Simulation summary

According to HSE06, the (11-20) surface of HfTiNbN3 [P3m1] (7.7 Å film) has a calculated band gap of 0.00 eV.
At the r2SCAN level, neutral V_Ti (site 1 of 2) in Ti2Co2Cu2GaAl [P-4m2] (32-atom cell, from the pure elements) shows a formation energy of 1.54 eV.
At the TM level, the (001) surface plane of titanium tungsten silicide (TiWSi) [Pnma] (8.0 Å film) (remark: doubtful: it includes the strain energy of another functional's geometry) shows a surface energy of 2.93 J/m².
At the r2SCAN level, neutral Cu_i in calcium ruthenium oxide (Ca2Ru3O8) [C2/m] (26-atom cell) shows a density of states within about 0.4 eV of the Fermi level of 0.352 states/eV per atom, a spin polarisation near the Fermi level of -60.39 %, a net spin moment of the cell of 6.998 μB and a largest spin moment on one atom of 1.130 μB.
According to PBEsol, Heusler TiFe2Ga has a magnetic moment of 0.22 μB per atom.
At the PBEsol+DMFT level, titanium aluminum nitride (TiAl3N4) [I4/mmm] shows a largest lasting moment of a d shell in the paramagnet of 0.373 μB and a largest instantaneous moment of a d shell of 1.450 μB.
At the LDA level, neutral V_Al (site 4 of 4) in In2Al4PSb5 [P1] (24-atom cell, from the pure elements) (remark: doubtful: it includes the strain energy of another functional's geometry) shows a formation energy of 2.96 eV.
At the r2SCAN level, intermetallic Y5CuGa4 (101) [P4/mmm] (3.4 Å film) shows a work function of 3.50 eV.
According to HSE06, Zn_Co (next to 6 Co and 6 Ni) in intermetallic Fe3Co2Ni5 [P3m1] (25% Zn) (remark: doubtful: the run may have ended in a false, metastable or unconverged electronic or spin state) has a density of states within about 0.4 eV of the Fermi level of 0.456 states/eV per atom, a spin polarisation near the Fermi level of -51.45 %, a net spin moment of the cell of 32.85 μB and a largest spin moment on one atom of 3.221 μB.
At the PBEsol level, intermetallic Nb5Pd2 (100) [I4/mmm] (6.6 Å film) shows a surface energy of 2.71 J/m².
According to HISS, intermetallic CoNi3Cu10 [C2] has a density of states within about 0.4 eV of the Fermi level of 0.272 states/eV per atom, a spin polarisation near the Fermi level of -3.72 % and a largest spin moment on one atom of 1.950 μB.
At the PBEsol level, pyrite-type CdSe2 shows a formation energy of -0.32 eV per atom.
At the r2SCAN level, In4AlP4Sb (100) [I-4m2] (6.3 Å film) shows a density of states within about 0.2 eV of the Fermi level of 0.089 states/eV per atom.
According to HSE06, the (100) surface plane of magnesium cadmium telluride (Mg2Cd3Te5) [Imm2] (6.9 Å film) has a mean distance to the nearest neighbour of 2.768 Å, a distance between the film's outermost nuclei of 4.990 Å and a shortest distance between two atoms of 2.731 Å.
At the HSE06 level, the (110) surface plane of titanium nickel nitride (Ti6Ni2N) [C2/m] (11.4 Å film) shows a calculated band gap of 0.00 eV.
According to HSE06, Sb substituting for Se (site 2 of 3) in ZrMoSe3Te [P3m1] (1 in 12) has a density of states within about 0.4 eV of the Fermi level of 0.349 states/eV per atom.
According to HSE06, Ga2AlP2Sb [Imm2] has a lattice constant a of 4.022 Å, a lattice constant b of 12.06 Å, a lattice constant c of 5.692 Å, a density of 4.211 g/cm³, a mean distance to the nearest neighbour of 2.413 Å and a shortest distance between two atoms of 2.374 Å.
At the r²SCAN+SOC level, Lu_Y in intermetallic Y2Pt2Bi [P4/mbm] (1 in 12) (remark: doubtful) shows a density of states within about 0.4 eV of the Fermi level of 0.400 states/eV per atom.
At the LAK level, Y6LaSbO12 [R-3] shows an electron effective mass of 1.29 electron masses.
According to SevenNet-0 (machine-learned potential), Be2Si2AsP3 [Pm] has a volume of 17.2 Å³ per atom.
According to HSE06, Se_Bi in intermetallic MgAgBi [P4/nmm] (1 in 8) (remark: doubtful: it includes the strain energy of another functional's geometry) has a substitution energy of -0.43 eV.
At the v2-sregTM level, Mn2AsSb [P-6m2] shows a magnetic moment of 1.74 μB per atom.
According to HSE06, Cl substituting for Te (site 3 of 4) in WMo2VTe8 [Pmm2] (1 in 16) has a net spin moment of the cell of 1 μB and a largest spin moment on one atom of 1.840 μB.
At the r2SCAN level, intermetallic NbPt8 (001) [I4/mmm] (7.8 Å film) shows a work function of 5.28 eV.